Compound & Method & Remark & Schottky barrier Φ$_n$ [eV] & Schottky barrier Φ$_p$ [eV] \\
\hline
MgLa/4H-SiC (0001) contact & r2SCAN with HSE06 band edges & this method failed its lab check & 1.31 & 1.83 \\